{"formula": "Ca3GaO", "sg": "Pm-3m", "xc": "OFR2", "heat of formation [eV atom⁻¹]": -1.41}
{"formula": "tetragonal ordered CuIn₀.₅Al₀.₅S₂", "sg": "I4̄2m", "xc": "DFT-HSE06", "heat of formation [eV atom⁻¹]": -0.81}